First-principles data

formula & space group & theory & result \\
\hline
Sc4AuC2S & P-6m2 & r2SCAN & Im ε$_{inter}$ at ħω = 3 eV 12; Im ε$_{inter}$ at ħω = 5 eV 7.0 \\
Y4NiZn & F-43m & r2SCAN & Im ε$_{inter}$ at ħω = 0.5 eV 63; Im ε$_{inter}$ at ħω = 0.75 eV 41; Im ε$_{inter}$ at ħω = 1 eV 32; Im ε$_{inter}$ at ħω = 1.25 eV 26; Im ε$_{inter}$ at ħω = 1.5 eV 23; Im ε$_{inter}$ at ħω = 2 eV 22 \\
Ba$_{3}$Pd$_{2}$Sn$_{7}$ & No. 65 & r2SCAN & Im ε$_{inter}$ at ħω = 3 eV 12; Im ε$_{inter}$ at ħω = 5 eV 5.4 \\
Sr$_{2}$PtGe$_{2}$ & No. 12 & r2SCAN & Im ε$_{inter}$ at ħω = 3 eV 7.2; Im ε$_{inter}$ at ħω = 5 eV 5.8 \\
Y$_{2}$ZrPt$_{9}$ & No. 123 & r2SCAN & Im ε$_{inter}$ at ħω = 3 eV 23; Im ε$_{inter}$ at ħω = 5 eV 11 \\
La2Cu3 & Cmce & r2SCAN & Im ε$_{inter}$ at ħω = 0.5 eV 90; Im ε$_{inter}$ at ħω = 0.75 eV 66; Im ε$_{inter}$ at ħω = 1 eV 53; Im ε$_{inter}$ at ħω = 1.25 eV 37; Im ε$_{inter}$ at ħω = 1.5 eV 31; Im ε$_{inter}$ at ħω = 2 eV 17 \\
FeCuP$_{6}$ & No. 12 & r2SCAN & Im ε$_{inter}$ at ħω = 3 eV 17; Im ε$_{inter}$ at ħω = 5 eV 13 \\
CaNiAs$_{2}$ & No. 63 & r2SCAN & Im ε$_{inter}$ at ħω = 0.5 eV 75; Im ε$_{inter}$ at ħω = 0.75 eV 38; Im ε$_{inter}$ at ħω = 1 eV 24; Im ε$_{inter}$ at ħω = 1.25 eV 16; Im ε$_{inter}$ at ħω = 1.5 eV 13; Im ε$_{inter}$ at ħω = 2 eV 11 \\
LaC & C2/m & r²SCAN+rVV10 & Im ε$_{inter}$ at ħω = 3 eV 3.8; Im ε$_{inter}$ at ħω = 5 eV 5.6 \\
TiMo$_{2}$Se$_{4}$S$_{2}$ & No. 156 & r²SCAN+rVV10 & Im ε$_{inter}$ at ħω = 0.5 eV 0.20; Im ε$_{inter}$ at ħω = 0.75 eV 0.48; Im ε$_{inter}$ at ħω = 1 eV 0.64; Im ε$_{inter}$ at ħω = 1.25 eV 2.0; Im ε$_{inter}$ at ħω = 1.5 eV 3.3; Im ε$_{inter}$ at ħω = 2 eV 6.0 \\
BaYCuSi3 & Fmmm & r2SCAN & Im ε$_{inter}$ at ħω = 3 eV 13; Im ε$_{inter}$ at ħω = 5 eV 8.8 \\
SrRhGa$_{2}$ & No. 62 & r2SCAN & Im ε$_{inter}$ at ħω = 3 eV 13; Im ε$_{inter}$ at ħω = 5 eV 6.1 \\
Hf$_{2}$MnAu & No. 123 & r2SCAN & Im ε$_{inter}$ at ħω = 3 eV 11; Im ε$_{inter}$ at ħω = 5 eV 9.3 \\
Nb$_{3}$GaSi & No. 65 & r2SCAN & Im ε$_{inter}$ at ħω = 0.5 eV 64; Im ε$_{inter}$ at ħω = 0.75 eV 45; Im ε$_{inter}$ at ħω = 1 eV 36; Im ε$_{inter}$ at ħω = 1.25 eV 30; Im ε$_{inter}$ at ħω = 1.5 eV 25; Im ε$_{inter}$ at ħω = 2 eV 21 \\
YScSbSe & No. 160 & r²SCAN+rVV10 & Im ε$_{inter}$ at ħω = 0.5 eV 1.5; Im ε$_{inter}$ at ħω = 0.75 eV 10; Im ε$_{inter}$ at ħω = 1 eV 17; Im ε$_{inter}$ at ħω = 1.25 eV 18; Im ε$_{inter}$ at ħω = 1.5 eV 15; Im ε$_{inter}$ at ħω = 2 eV 12 \\
Y$_{2}$MgRh$_{4}$Si$_{3}$ & No. 115 & r2SCAN & Im ε$_{inter}$ at ħω = 3 eV 9.5; Im ε$_{inter}$ at ħω = 5 eV 6.1 \\
Y3Ni6Ga2 & Im-3m & r2SCAN & Im ε$_{inter}$ at ħω = 0.5 eV 99; Im ε$_{inter}$ at ħω = 0.75 eV 62; Im ε$_{inter}$ at ħω = 1 eV 32; Im ε$_{inter}$ at ħω = 1.25 eV 24; Im ε$_{inter}$ at ħω = 1.5 eV 30; Im ε$_{inter}$ at ħω = 2 eV 23 \\
CaNiC$_{2}$ & No. 38 & r2SCAN & Im ε$_{inter}$ at ħω = 0.5 eV 0.79; Im ε$_{inter}$ at ħω = 0.75 eV 0.86; Im ε$_{inter}$ at ħω = 1 eV 1.4; Im ε$_{inter}$ at ħω = 1.25 eV 3.6; Im ε$_{inter}$ at ħω = 1.5 eV 11; Im ε$_{inter}$ at ħω = 2 eV 13 \\
LaY$_{3}$ & No. 194 & r2SCAN & Im ε$_{inter}$ at ħω = 0.5 eV 38; Im ε$_{inter}$ at ħω = 0.75 eV 42; Im ε$_{inter}$ at ħω = 1 eV 39; Im ε$_{inter}$ at ħω = 1.25 eV 26; Im ε$_{inter}$ at ħω = 1.5 eV 22; Im ε$_{inter}$ at ħω = 2 eV 19 \\
Sc$_{5}$Au$_{2}$Si$_{2}$ & No. 64 & r2SCAN & Im ε$_{inter}$ at ħω = 0.5 eV 65; Im ε$_{inter}$ at ħω = 0.75 eV 50; Im ε$_{inter}$ at ħω = 1 eV 35; Im ε$_{inter}$ at ħω = 1.25 eV 22; Im ε$_{inter}$ at ħω = 1.5 eV 17; Im ε$_{inter}$ at ħω = 2 eV 15 \\
CaRuIrP$_{2}$ & No. 154 & r2SCAN & Im ε$_{inter}$ at ħω = 0.5 eV 37; Im ε$_{inter}$ at ħω = 0.75 eV 25; Im ε$_{inter}$ at ħω = 1 eV 14; Im ε$_{inter}$ at ħω = 1.25 eV 11; Im ε$_{inter}$ at ħω = 1.5 eV 17; Im ε$_{inter}$ at ħω = 2 eV 17 \\
PuSn$_{3}$ & No. 221 & r2SCAN & Im ε$_{inter}$ at ħω = 0.5 eV 82; Im ε$_{inter}$ at ħω = 0.75 eV 74; Im ε$_{inter}$ at ħω = 1 eV 76; Im ε$_{inter}$ at ħω = 1.25 eV 63; Im ε$_{inter}$ at ħω = 1.5 eV 47; Im ε$_{inter}$ at ħω = 2 eV 31 \\
RhPt$_{3}$Bi$_{4}$ & No. 10 & r2SCAN & Im ε$_{inter}$ at ħω = 0.5 eV 52; Im ε$_{inter}$ at ħω = 0.75 eV 53; Im ε$_{inter}$ at ħω = 1 eV 48; Im ε$_{inter}$ at ħω = 1.25 eV 38; Im ε$_{inter}$ at ħω = 1.5 eV 33; Im ε$_{inter}$ at ħω = 2 eV 18 \\
BaMg$_{2}$Ge$_{2}$ & No. 139 & r2SCAN & Im ε$_{inter}$ at ħω = 0.5 eV 8.6; Im ε$_{inter}$ at ħω = 0.75 eV 11; Im ε$_{inter}$ at ħω = 1 eV 10; Im ε$_{inter}$ at ħω = 1.25 eV 19; Im ε$_{inter}$ at ħω = 1.5 eV 17; Im ε$_{inter}$ at ħω = 2 eV 18 \\